compound, symmetry, case, method, remark, ¹⁷O A-tensor eigenvalue of smallest magnitude [MHz], intermediate-magnitude principal value of the ¹⁷O hyperfine tensor [MHz], oxygen-17 hyperfine interaction tensor eigenvalue farthest from zero [MHz], A_iso^core(¹⁷O) [MHz]
alpha-quartz SiO2, "P3221, no. 154", "Nb_Si, charge -1, spin 1, about C2 symmetry, nucleus: O with 2 Si at 1.60 to 1.63 Å, 3.52 Å from the atom with the most spin, mean of 2 alike", HSE06 hybrid DFT, -, -2.53, -2.69, -3.63, 0.10
alpha-Al2O3, "R-3c, no. 167", "As_Al, charge -3, spin 1/2, about C1 symmetry, nucleus: O with 4 Al at 1.82 to 2.02 Å, 2.82 Å from the atom with the most spin", HSE06 hybrid DFT, this charge is never the stable one, -24.5, -25.1, -40.0, 3.27
monoclinic HfO2, "P21/c, no. 14", "C_O, charge -1, spin 1/2, on the O site with 4 Hf at a mean 2.20 Å, about C1 symmetry, nucleus: O with 3 Hf at 2.04 to 2.15 Å, 2.91 Å from the atom with the most spin", HSE06 hybrid DFT, this charge is never the stable one, -4.35, -4.46, -16.8, 3.21